Computed values

formula	symmetry	system	method	remark	result	lab value
W2Mo2S5Se3	-	ultrathin sheet, +2.4% uniaxial strain in its plane, at right angles to a shortest lattice vector	DFT (r2SCAN)	doubtful	IP 5.5 eV	-
Ge2BiSb3Te8	Pm	-1% biaxial strain in the (001) plane	rev-vdW-DF2	doubtful: the gap is so narrow that the bands may be inverted	m_e* 0.12 m_0	-
VNiSi	F-43m	-	AM05	-	magnetic moment 0.3 μ_B/atom	-
K3NaCu4Mo4N8	I-4m2	-	DFT (LDA)	-	D(E) averaged from about 0.4 eV below to about 0.4 eV above E_F 0.575 states/eV per atom	-
Zr3GeO8	Cmmm	-	DFT (PBEsol)	-	polycrystalline shear wave velocity 4.271 km s⁻¹; θ_D from elastic constants 622.1 K	-
Ti2TaPd3Si3	Amm2	-	SCAN	-	D(E) averaged from about 0.2 eV below to about 0.2 eV above E_F 0.447 states/eV per atom	-
L11 NiCu	R-3m	-3.6% biaxial strain in the (0001) plane	DFT (PBEsol)	-	D(E) averaged from about 0.2 eV below to about 0.2 eV above E_F 0.758 states/eV per atom; average Fermi velocity 3.937 10⁵ m/s; strain energy 42.83 meV atom⁻¹; average in-plane stress (tensile positive) -18.35 GPa	-
Al4PN3	P-43m	-	MACE-MPA-0 (machine-learned potential)	-	bulk modulus K 153 GPa	-
NiCuAl3	P3m1	-	PET-OMat-S (machine-learned potential)	-	elastic constant C44 72.95 GPa; Hill-averaged Poisson ratio 0.232; aggregate compressional wave velocity V_P 6.874 km s⁻¹; polycrystalline shear wave velocity 4.063 km s⁻¹; θ_D from elastic constants 552.8 K	-
CoCu3	C2/m	-	DFT (r2SCAN)	-	D(E) averaged from about 0.2 eV below to about 0.2 eV above E_F 0.476 states/eV per atom; average Fermi velocity 4.810 10⁵ m/s; spin polarisation in the vicinity of the Fermi level -40.10 %; highest spin magnetic moment among all atomic sites 1.862 μ_B	-
BiSb3Se2Te4	-	ultrathin sheet, +1% biaxial strain in its plane	HSE06@PBE	-	IP 5.4 eV	-
PtNiSi	Amm2	-	DFT (PBEsol)	-	D(E) averaged from about 0.2 eV below to about 0.2 eV above E_F 0.226 states/eV per atom	-
ZrWC	P3m1	on the lattice of TiWC	DFT (r2SCAN)	-	D(E) averaged from about 0.2 eV below to about 0.2 eV above E_F 0.490 states/eV per atom; average Fermi velocity 2.625 10⁵ m/s	-
SnZnO2	P4mm	-	DFT (LDA)	doubtful: the cell is unstable against strain in DFT	elastic constant C11 104.1 GPa; elastic constant C12 95.25 GPa; elastic constant C13 9.32 GPa; elastic constant C33 20.40 GPa; elastic constant C44 -7.71 GPa	-
LaYAl2O6	I-42m	-1% biaxial strain in the (001) plane	HSE06@PBE	-	calculated band gap 5.3 eV	-
WSnTe4	P-6m2	-	rev-vdW-DF2	-	density 7.983 g/cc; mean nearest-neighbour distance 2.912 Å; cell parameter a 3.620 Å; c lattice constant 14.90 Å; average of the 3 shortest interatomic distances from the Te site 2.912 Å	-
LaIr3GeSi	P63/mmc	-	DFT (r2SCAN)	doubtful: it includes the strain energy of another functional's geometry	E − E(P-6m2 ordering) 6.719 meV atom⁻¹	-
Li5AgCl6	C2/m	+2% biaxial strain in the (010) plane	DFT (LDA)	-	strain energy 2.857 meV atom⁻¹; average in-plane stress (tensile positive) 1.519 GPa	-
zinc blende AlP	F-43m	at 1.5 GPa	r2SCAN+D3(BJ)	-	direction-averaged optical dielectric constant 7.334; directionally averaged long-wavelength refractive index 2.708; birefringence Δn (n_e − n_o) 0.000	AlP (sphalerite, F-43m) at ambient pressure: electronic permittivity 7.5 (derived from refractive index measurements); AlP (zinc-blende, F-43m) at ambient pressure: refractive index 2.99 (at 500 nm)
InAuSb2	P3m1	-	PET-OMat-S (machine-learned potential)	-	volume per atom 33 Å^3/atom	-
Ruddlesden–Popper Ba3Zr2O7	-	-	rigid-ion Morse (force field)	-	elastic constant C44 39.10 GPa; Hill-averaged Poisson ratio 0.282; aggregate compressional wave velocity V_P 6.020 km s⁻¹; polycrystalline shear wave velocity 3.315 km s⁻¹; θ_D from elastic constants 435.6 K	-
ilmenite CdSnO3	R-3	-1.5% uniaxial strain along [0001]	DFT (LDA)	-	strain energy 1.241 meV atom⁻¹; longitudinal stress in uniaxial tension (+) or compression (−) -1.939 GPa	-
TiNbVN3	P3m1	-	WC	-	D(E) averaged from about 0.4 eV below to about 0.4 eV above E_F 0.460 states/eV per atom	-
SnSiO4	F-43m	-	MACE-MPA-0+D3(BJ) (machine-learned potential)	-	bulk modulus K 103 GPa	-